Calculations on La2AgIn3 (P3m1) with PBEsol yield a lattice constant a of 4.877 Å, a lattice constant c of 7.758 Å, a density of 7.588 g/cm³ and a mean distance to the nearest neighbour of 3.005 Å.
Calculations on AlB2-type ZrB2 (P6/mmm) (+4.5% shear strain between [11-20] and [1-100]) with MACE-MPA-0 (machine-learned potential) (remark: without LO-TO splitting) yield a highest zone-center phonon of 772 cm⁻¹.
With r2SCAN+rVV10, we obtain for monoclinic WPtS2Se2 (C2/m) a mean distance from the W site to its 6 nearest neighbours of 2.489 Å.
With r2SCAN+rVV10, we obtain for monoclinic Hf2TaReS4Se4 (C2/m) a formation energy of -1.13 eV per atom.
Calculations on tetragonal Mg4Pd3In (P4/mmm) with SCAN+rVV10 yield a volume of 16.5 Å³ per atom.
Calculations on cubic PdGe (P2_13) (at 5 GPa) with HSE06 yield a calculated band gap of 0.00 eV.
Calculations on hexagonal Zr2AuC (P6_3/mmc) with PBEsol yield a volume of 16.5 Å³ per atom.
With mBEEF, we obtain for Zn7SeTe6 (R3m) (remark: doubtful: it includes the strain energy of another functional's geometry) a formation energy of -0.54 eV per atom.
With r2SCAN, we obtain for MnFeCo2Ni6 (Pm) a density of 8.775 g/cm³, a mean distance to the nearest neighbour of 2.475 Å, a lattice constant a of 4.329 Å, a lattice constant b of 2.497 Å, a lattice constant c of 10.27 Å and a β of the conventional cell of 98.00 °.
With HSE06, we obtain for orthorhombic ScY2N3 (Immm) (remark: doubtful) an electron effective mass of 0.24 electron masses.
With r2SCAN+SOC, we obtain for rhombohedral Be3Hg2SSe4 (R3m) a calculated smallest direct gap of 0.168 eV.
With r2SCAN, we obtain for tetragonal TaCo2B2 (I4/mmm) (-2.25% biaxial strain in the (110) plane) a lattice constant a of 3.337 Å, a lattice constant c of 8.232 Å, a density of 11.61 g/cm³, a mean distance to the nearest neighbour of 2.027 Å, a shortest distance from Ta to its first shell of neighbours of 2.485 Å and a longest distance from Ta to its first shell of neighbours of 2.650 Å.